Calculated properties

With DFT (r2SCAN), we obtain for CuO<sub>4</sub>Sr<sub>2</sub> (space group I4/mmm) an electrons per atom (filled shells, Cu 3d) of 8.8, a band centre from the Fermi level (filled shells, Cu 3d) of -3.85 eV, an electrons per atom (filled shells, O 2p) of 5.1 and a band centre from the Fermi level (filled shells, O 2p) of -1.83 eV.
Calculations on Rb<sub>2</sub>Te<sub>4</sub>TmY (space group P2/m) with r2SCAN+rVV10 yield a nearest neighbours (Tm–Te) of 3.06 Å, a nearest neighbours (Y–Te) of 3.09 Å and a nearest neighbours (Rb–Te) of 3.59 Å.